DFT results

ScInN2 [Pmn2_1] | DFT-LDA | volume 14.4 Å³/atom
PdAu2Zn [I-4m2] | GGA-PBEsol | volume 15.5 Å³/atom
HgZnS2 [Pna2_1], (001) in-plane biaxial strain of +1% | GGA-PBEsol (remark: without LO-TO splitting) | top optical phonon 318 cm-1
SrPbP [P4/nmm], at p = 1.5 GPa | r²SCAN (remark: without LO-TO splitting) | top optical phonon 334 cm-1